HSE06 on r2SCAN geometries run on a-InGaZnO4 (low density, 5.24 g/cc), O atom (bonded to 1 In and 2 Ga; 3.56 Å from the defect) at interstitial H (charge +1; as a hydroxyl; nearest metals In at 2.8 Å, Zn at 2.9 Å, In at 3.0 Å, Zn at 3.0 Å and In at 3.1 Å) (remark: such values missed their lab check; a learned potential made the glass; includes a lasting rearrangement of the glass) finished: quadrupole coupling C_Q of ¹⁷O = 5.68 MHz